Computed values

When K2GeTeO6 (R3) is calculated with DFT (r2SCAN), the theoretical band gap is 3.69 eV. We ran hybrid DFT (HSE06) on GaAuZr (P63mc) and found that its theoretical band gap is 0.00 eV. We ran DFT (r2SCAN) on Zn6ZrMg (Amm2) and found that its theoretical band gap is 0.00 eV. When C7H8MnO7 (P3221) is calculated with r2SCAN+rVV10, the theoretical band gap is 2.36 eV. We ran hybrid DFT (HSE06) on NaNiHP2O7 (P-1) and found that its theoretical band gap is 5.92 eV. When CuAmOSe (P4/nmm) is calculated with hybrid DFT (HSE06), the theoretical band gap is 0.99 eV. When Al3CrLa2 (R-3m) is calculated with DFT (r2SCAN), the theoretical band gap is 0.00 eV. We ran r2SCAN+rVV10 on In5Ca3Br12 (P-62m) and found that its theoretical band gap is 0.00 eV. When BiScO3 (bismuth scandium oxide) (C2/m) is calculated with hybrid DFT (HSE06), the theoretical band gap is 3.31 eV. When CsMnC3N3 (Fm-3m) is calculated with GW (G₀W₀@HSE06), the theoretical band gap is 1.31 eV. We ran hybrid DFT (HSE06) on LaPb2RbCl8 (Pmmm) and found that its theoretical band gap is 4.37 eV. We ran DFT (r2SCAN) on KPtF6 (potassium hexafluoroplatinate(V)) (R-3m) and found that its theoretical band gap is 0.00 eV.